First-principles data

According to r2SCAN+rVV10, cubic SrTiO3 (Pm-3m) (uniaxial [110] strain of -1%) (remark: doubtful) has a directionally averaged hole effective mass (harmonic mean) of 1.143 m_0.

According to PBE, Cu2AlGaO4 (P-3m1) (remark: doubtful) has a directionally averaged hole effective mass (harmonic mean) of 1.608 m_0.